Calculated properties

- hexagonal GaN, Mg_Ga-Mn_Ga associate, charge 0, spin 3/2, about Cs symmetry, nucleus: Ga with 4 N at 1.93 to 2.01 Å, 3.18 Å from the atom with the most spin: r2SCAN on HSE06 geometries (remark: the isotropic part lacks core polarization; in a test radical the isotropic part was over 25% off the all-electron value) isotropic ⁶⁹Ga hyperfine coupling a 19.4 MHz, axial ⁶⁹Ga hyperfine coupling b (A∥ = a + 2b) 1.00 MHz